DFT results

## CaCo5As3 (Cmcm)
r²SCAN results
theoretical band gap: 0.00 eV

## alpha-KHoW2O8
GW (G0W0 from r2SCAN) results
remark: 4f levels left out
theoretical band gap: 5.78 eV

## Cs3Ca2PaTe6 (C2/m)
r2SCAN+rVV10 results
theoretical band gap: 1.52 eV

## Ge3F8 (P2_1/c)
GW (G0W0 from r2SCAN) results
theoretical band gap: 7.82 eV

## AgClF2 (P-1)
r2SCAN+rVV10 results
theoretical band gap: 0.79 eV

## C10H11F3O2S (P2_1)
HSE results
theoretical band gap: 4.67 eV

## Cs6Fe2O5 (Cm)
HSE results
theoretical band gap: 2.84 eV

## C10H28Cl2N2O2S2 (P-1)
HSE results
theoretical band gap: 6.12 eV

## SrNi2Al9 (P6/mmm)
r²SCAN results
theoretical band gap: 0.00 eV

## La4NiSn3 (Pmm2)
HSE results
theoretical band gap: 0.00 eV

## ZnIn2F4 (I4/mmm)
HSE results
theoretical band gap: 3.42 eV

## Cs3Mn2SnBr9 (P-3m1)
HSE results
theoretical band gap: 2.95 eV

## Cs4BiPa3O12 (Im-3m)
HSE results
theoretical band gap: 2.27 eV

## YMg2PaS6 (R3)
HSE results
theoretical band gap: 3.21 eV

## Rb2FeBr4 (P-1)
HSE results
theoretical band gap: 3.58 eV

## InV3O9 (C2/c)
HSE results
theoretical band gap: 4.20 eV